Computed values

We ran PET-OMat-S (machine-learned potential) on Co2Pd4Ge2Si (Pm) and found that its bulk modulus B is 151 GPa.